DFT results

Q: What does MACE-MPA-0 (machine-learned potential) give for RbKAg2Cl6 (space group P-1) (at 2 GPa)?
A: The volume is 26.8 Å³ per atom.

Task: estimate the GGA-PBEsol result for Ti$_{5}$ZnPb$_{2}$ intermetallic (space group I4/mmm, #139) (in the Ti$_{5}$ZnGa$_{2}$ lattice).
Answer: density of states within about 0.2 eV of the Fermi level 0.919 states/eV per atom

Q: What does LAK give for Ti2CrN3 (space group I4/mmm) (-2.25% biaxial strain in the (001) plane)?
A: The computed band gap is 0.00 eV.

Task: estimate the r²SCAN result for FeRh$_{5}$Ni$_{2}$ intermetallic (space group I4/mmm, #139).
Answer: density 11.02 g/cm³, mean distance to the nearest neighbour 2.599 Å, lattice constant a 3.750 Å, lattice constant c 14.74 Å and mean distance from the Fe site to its 12 nearest neighbours 2.664 Å

Q: What does r2SCAN+D4 give for Ag$_{7}$Zn$_{3}$ intermetallic (space group C2/m, #12)?
A: The density of states within about 0.2 eV of the Fermi level is 0.233 states/eV per atom.

Q: What does GGA-PBEsol give for Li$_{2}$Ga$_{2}$SiS$_{6}$ (space group Cc, #9)?
A: The hole mass (harmonic mean over directions) is 1.003 m_e, the shear modulus (Hill average) is 20.31 GPa, the Young's modulus (Hill average) is 50.75 GPa, the Poisson's ratio (Hill average) is 0.249 and the longitudinal speed of sound in a polycrystal is 4.666 km/s.

Task: estimate the GGA-PBEsol result for β-moly disilicide (ε_[11$\bar{2}$0] = -1.5%, uniaxial).
Answer: median energy of the optical transitions 3.052 eV, energy relative to the unstrained cell 3.880 meV/atom and uniaxial stress, positive in tension -6.216 GPa

Task: estimate the GGA-PBEsol result for PbSnSeTe (space group Pmm2, #25) (+2.4% (001) biaxial strain).
Answer: energy relative to the unstrained cell 9.118 meV/atom and mean in-plane stress, positive in tension 2.027 GPa

Task: estimate the GGA-PBEsol result for palladium monotelluride (PdTe) (space group Fm$\bar{3}$m, #225) ((001)-plane biaxial strain: +1.5%, cell clamped out of plane) (remark: without LO-TO splitting).
Answer: top optical phonon 146 cm⁻¹

Q: What does PET-MAD-S 1.6 (machine-learned potential) give for Ti2NbN3 (space group Immm) (-3% biaxial strain in the (010) plane, other dimensions held)?
A: The energy relative to the unstrained cell is 42.53 meV/atom and the mean in-plane stress, positive in tension is -24.94 GPa.

Q: What does r²SCAN give for Ba$_{2}$ZnSeO$_{6}$ (space group Fm$\bar{3}$m, #225)?
A: The energy of formation is -1.98 eV per atom.

Task: estimate the SevenNet-l3i5 (machine-learned potential) result for Y2ScAlO6 (space group R-3) (+1.6% uniaxial strain along [0001], other dimensions held) (remark: without LO-TO splitting).
Answer: top optical phonon 674 cm⁻¹

Task: estimate the HSE06 result for SrLaAgSe$_{3}$ (strontium lanthanum silver selenide) (space group C2/m, #12) ((010)-plane biaxial strain: +1.5%, cell clamped out of plane).
Answer: computed band gap 1.79 eV

Q: What does r²SCAN give for Nb$_{4}$Pd$_{3}$PtSi$_{8}$ (niobium palladium platinum silicide) (space group I$\bar{4}$2m, #121)?
A: The density of states within about 0.4 eV of the Fermi level is 0.493 states/eV per atom.

Task: estimate the r²SCAN result for Ir$_{5}$Au intermetallic (space group Cmmm, #65).
Answer: density 21.64 g/cm³, mean distance to the nearest neighbour 2.687 Å, lattice constant a 3.886 Å, lattice constant b 11.78 Å, lattice constant c 3.880 Å and mean distance from the Au site to its 12 nearest neighbours 2.788 Å

Q: What does SevenNet-l3i5 (machine-learned potential) give for Mg$_{2}$Zr$_{2}$PdPtIn$_{2}$ (space group P$\bar{4}$m2, #115) (remark: without LO-TO splitting)?
A: The top optical phonon is 230 cm⁻¹.

Q: What does r²SCAN give for Pb$_{2}$Mn$_{2}$STe$_{3}$ (space group C2/m, #12) (remark: not the ground state)?
A: The volume is 27.7 Å³ per atom.

Task: estimate the LDA result for NbV$_{3}$ intermetallic (space group P4/nmm, #129).
Answer: density of states within about 0.2 eV of the Fermi level 1.496 states/eV per atom

Q: What does mBEEF give for β-diplatinum silicide (under +3% shear between [1$\bar{1}$00] and [11$\bar{2}$0])?
A: The density of states within about 0.2 eV of the Fermi level is 0.201 states/eV per atom.

Task: estimate the MS-PBEl result for Sc3Co2Ag3 (space group P-62m).
Answer: density of states within about 0.2 eV of the Fermi level 0.643 states/eV per atom

Q: What does GGA-PBEsol give for Ba$_{6}$Re$_{2}$N$_{6}$O (space group R$\bar{3}$, #148) (+0.8% (0001) biaxial strain)?
A: The strain normal to the (0001) plane is -0.652 %.

Task: estimate the DD-r2SCANH result for Rb$_{2}$SnH$_{5}$F (space group I4mm, #107) (ε_[100] = +0.75%, uniaxial).
Answer: computed smallest direct gap 4.746 eV and median energy of the optical transitions 10.42 eV

Task: estimate the r2SCAN+rVV10 result for Bi$_{4}$SeS (space group P$\bar{3}$m1, #164).
Answer: energy of formation -0.19 eV per atom

Q: What does PET-OMAD-S (machine-learned potential) give for Ga$_{2}$Al$_{4}$N$_{3}$As$_{3}$ (space group P3m1, #156)?
A: The elastic constant C44 is 26.55 GPa, the Poisson's ratio (Hill average) is 0.365, the longitudinal speed of sound in a polycrystal is 5.551 km/s, the transverse speed of sound in a polycrystal is 2.561 km/s and the elastic Debye temperature is 339.9 K.